Relaxed structures from a DFT study of the reaction SiH3N(CH3)2* → N(CH3)2* + SiH3* on Si-terminated NbSi2(10-12) precovered with 16.3 F per nm²

They can include metastable forms and reference structures, such as a clean host or a free molecule. Learned potentials proposed many of the starting structures, and made any amorphous part.

A slab (F25Nb27Si60), relaxed in rev-vdW-DF2 with the first 45 atoms held:
112
Lattice="14.3393 0 0 -4.658 10.7008 0 0 0 25" pbc="T T F"
Si 10.837 1.617 6
Si 6.56 2.243 6.037
Si -0.275 5.184 6
Si 9.787 5.81 6.037
Si 2.952 8.751 6
Si -1.325 9.377 6.037
Si 13.782 0.504 6.487
Si 2.67 4.071 6.487
Si 5.897 7.638 6.487
Nb 8.364 0.541 6.881
Si 4.105 1.081 6.863
Nb 11.592 4.108 6.881
Si 7.332 4.648 6.863
Nb 0.479 7.674 6.881
Si 10.559 8.215 6.863
Nb 0.284 2.986 7.313
Nb 3.511 6.553 7.313
Nb 6.738 10.12 7.313
Nb 1.702 0.082 7.744
Nb 4.929 3.648 7.744
Nb 8.156 7.215 7.744
Si 9.119 3.031 7.763
Si -1.993 6.598 7.763
Si 1.234 10.165 7.763
Si 12.238 1.901 8.138
Si 1.126 5.468 8.138
Si 4.353 9.035 8.138
Si 6.803 2.023 8.588
Si 2.526 2.649 8.626
Si 10.03 5.59 8.588
Si 5.753 6.216 8.626
Si -1.082 9.157 8.588
Si 8.981 9.783 8.626
Si 9.748 0.911 9.076
Si -1.364 4.478 9.076
Si 1.863 8.045 9.076
Nb 4.331 0.947 9.47
Si 0.071 1.487 9.451
Nb 7.558 4.514 9.47
Si 3.298 5.054 9.451
Nb 10.785 8.081 9.47
Si 6.525 8.621 9.451
Nb 10.589 3.393 9.901
Nb -0.523 6.96 9.901
Nb 2.704 10.526 9.901
Nb 4.101 7.623 10.249
Nb 11.97 0.477 10.264
Si 5.091 3.425 10.379
Nb 0.868 4.051 10.419
Si 8.348 6.975 10.351
Si -2.761 10.57 10.412
Si 8.206 2.309 10.751
Si 11.436 5.859 10.767
Si 0.338 9.435 10.781
Si 12.758 2.969 11.091
Si 4.967 10.158 11.117
Si 5.998 6.012 11.233
Si 1.704 6.608 11.23
Si 9.228 9.61 11.22
Si 2.768 2.421 11.264
Si 5.774 1.332 11.664
Si 8.996 4.929 11.666
Si -2.118 8.454 11.671
Nb 0.217 1.362 12.023
Nb 3.575 5.006 12.004
Nb 6.774 8.488 11.969
Si 10.349 1.868 12.066
Si -0.82 5.673 12.12
Si 2.546 8.974 12.115
Nb 9.883 7.397 12.417
Nb 3.522 0.219 12.519
Nb 6.74 3.819 12.452
Si 12.264 0.04 12.846
Si 4.468 7.343 12.787
Nb 8.012 0.781 12.874
Nb 11.227 4.333 12.899
Nb 0.14 7.96 12.937
Si -0.164 3.685 13.105
F 4.62 3.785 13.562
F 7.794 7.326 13.611
Si 5.061 9.626 13.632
Si 12.346 2.163 13.665
F 2.445 5.08 13.938
F 0.772 1.044 14.231
Si 4.03 2.214 14.184
Si 7.214 5.749 14.229
F 9.846 9 14.272
F -2.404 10.046 14.26
Si 1.667 6.472 14.535
F 6.626 0.174 14.642
Si 8.197 3.108 14.576
F 9.75 3.753 14.594
F 0.256 3.946 14.646
Si -2.923 6.766 14.574
F -1.413 7.48 14.639
Si 0.367 10.383 14.628
F 8.757 1.539 14.867
F 11.885 5.207 14.941
F 0.735 8.794 14.995
F 2.794 2.708 15.064
F 5.947 6.261 15.07
F 2.982 7.257 15.078
Si -3.913 10.32 15.108
F 5.268 2.296 15.23
F 5.346 9.514 15.219
F 8.402 5.815 15.322
F 8.954 10.661 15.691
F 1.013 6.019 15.918
F 10.853 7.242 15.991
F 4.452 0.019 16.084
F 7.67 3.378 16.059
F -3.162 10.179 16.49
